Simulation summary

Within rev-vdW-DF2, solid C3H9NOSi (SMILES CC(C)=NO[SiH3]) (molecular crystal, space group P21/c, 4 formula units per primitive cell) is found to have an average Si–O bond length of 1.703 Å, a shortest intermolecular Si···O distance of 2.97 Å, a shortest intermolecular Si···Si distance of 3.81 Å and a shortest intermolecular N···H distance of 2.55 Å.